Simulation summary

At the GGA-PBEsol level, ReBe$_{16}$B$_6$ (space group Fd$\bar{3}$m) shows a formation energy of 0.20 eV per atom.
At the r²SCAN level, La2PtSi2 (space group Cm) shows a formation energy of -1.05 eV per atom.
At the r²SCAN level, HfNiBC (space group Pm) shows a formation energy of -0.41 eV per atom.
According to GGA-PBE, CaPt (space group Cmcm) (nonmagnetic calculation) has a formation energy of -0.86 eV per atom.
At the r2SCAN+U level, Cr$_2$VWO$_8$ (space group Imm2) shows a formation energy of -2.33 eV per atom.
At the r2SCAN+rVV10 level, UPdPt$_2$ (space group P4/mmm) shows a formation energy of -0.80 eV per atom.
According to GGA-PBE, Y$_6$FeTe$_2$ (space group P$\bar{6}$2m) has a formation energy of -0.63 eV per atom.
According to r²SCAN, MgGa$_2$O(BO$_3$)$_2$ (space group R32) has a formation energy of -2.42 eV per atom.
At the r²SCAN level, K$_2$PtSb$_2$ (space group Cmcm) shows a formation energy of -0.55 eV per atom.
According to GGA-PBE, MnNi$_3$N (space group Pm$\bar{3}$m) has a formation energy of 0.01 eV per atom.
At the r²SCAN level, CaIr$_4$Ga$_4$ (space group P4/mmm) shows a formation energy of -0.59 eV per atom.
According to r2SCAN+U, ZrMo$_2$O$_8$ (space group P2$_1$3) has a formation energy of -2.43 eV per atom.
According to r²SCAN, K$_2$RhO$_2$ (space group Immm) has a formation energy of -1.15 eV per atom.
At the r2SCAN+rVV10 level, CsGeIBr$_2$ (space group P4mm) shows a formation energy of -1.12 eV per atom.
According to r²SCAN, Ti$_2$Cu$_2$In (space group P4/mbm) has a formation energy of -0.19 eV per atom.
According to GGA-PBE, NdZnSbO (space group P4/nmm) has a formation energy of -1.64 eV per atom.
At the r²SCAN level, MgNb$_2$H$_6$ (space group R$\bar{3}$m) shows a formation energy of -0.32 eV per atom.
According to optB86b-vdW, BiCuO2 (space group P21/m) has a formation energy of -0.99 eV per atom.
According to r2SCAN+U, Co$_3$Fe$_9$O$_{16}$ (space group P$\bar{4}$m2) has a formation energy of -1.60 eV per atom.
According to GGA-PBE, Ho$_2$ReIrB$_4$ (space group Pmn2$_1$) has a formation energy of -0.62 eV per atom.
At the r²SCAN level, Ra$_2$NdBiO$_6$ (space group R$\bar{3}$m) shows a formation energy of -2.41 eV per atom.
At the r2SCAN+U level, KVCl2F2 (space group P4/mbm) shows a formation energy of -2.51 eV per atom.
At the r2SCAN+rVV10 level, BaSb2O4 (space group C2/c) shows a formation energy of -1.99 eV per atom.
At the r2SCAN+rVV10 level, K10I9 (space group C2/m) shows a formation energy of -1.58 eV per atom.